Computed values

TaNb5CN2 in Cm, No. 8
functional: PET-OMat-S (machine-learned potential)
modulus of rigidity (Hill average): 99.57 GPa
polycrystalline Young's modulus (Hill): 262.2 GPa
highest Γ-point phonon frequency of the simulation cell: 642.9 cm^-1
ΔE_mix vs. P-31m Ta6CN2 and P-31m Nb6CN2: -0.540 meV per atom
VRH Poisson's ratio: 0.317
v_L (polycrystal): 6.389 km/s